DFT results

1. ordered AgGaS₀.₅Se₁.₅ (C2, monoclinic): DD-r²SCANH theoretical smallest direct gap 1.803 eV
2. SrZnP (C2/m, monoclinic), at the lattice parameters of CaZnP: DFT-HSE06 theoretical smallest direct gap 1.301 eV
3. BeCdO₂ (Pmc2₁, orthorhombic): M06-SX (remark: doubtful: the cell isn't fully relaxed) theoretical smallest direct gap 3.010 eV, energy relative to the Pmn21 structure -13.42 meV/atom
4. ZrHf₂SSe₅ (P3m1, trigonal): DFT-HSE06 theoretical smallest direct gap 1.760 eV
5. CsNa4Cl5 (Immm): DD-RSH-CAM+SOC theoretical smallest direct gap 8.320 eV
6. SrSn₅Te₆ (C2/m, monoclinic): DFT-PBEsol theoretical smallest direct gap 0.310 eV
7. ordered Ga₀.₅Al₀.₅BN₂ (R3m, rhombohedral), under 6 GPa: DFT-HSE06 theoretical smallest direct gap 5.154 eV
8. CaMgGe (F4̄3m, cubic): evGW0@r²SCAN theoretical smallest direct gap 1.934 eV
9. BeZnSeTe (R3m, rhombohedral): DFT-HSE06 theoretical smallest direct gap 2.436 eV
10. ordered Sn₀.₅Si₀.₅O₂ (Cmmm, orthorhombic), (001) biaxial strain, ε_∥ = -4.5%, ε_⊥ = 0: DD-r²SCANH theoretical smallest direct gap 6.936 eV
11. Ga₃Al₂N₂P₃ (I4̄m2, tetragonal): DFT-HSE06 theoretical smallest direct gap 0.782 eV
12. ordered In₀.₇₅Al₀.₂₅P₀.₅As₀.₅ (Pmm2, orthorhombic): DFT-HSE06 theoretical smallest direct gap 1.275 eV
13. ordered Ga₀.₅Al₀.₅Sb (R3m, rhombohedral): DFT-HSE06 theoretical smallest direct gap 0.970 eV
14. Ge₆S₅Te (C2/m, monoclinic): DFT-HSE06 theoretical smallest direct gap 0.296 eV
15. BaAl2O4 (P6322), +5.4% shear strain between [1-100] and [0001]: DFT-HSE06 theoretical smallest direct gap 5.887 eV [observed: unstrained BaAl2O4 (P63): band gap = 5.8 eV (approximate)]
16. Rb₂AgCuTe₂ (P6̄m2, hexagonal), at the lattice parameters of K₂AgCuTe₂: evGW@r²SCAN theoretical smallest direct gap 1.722 eV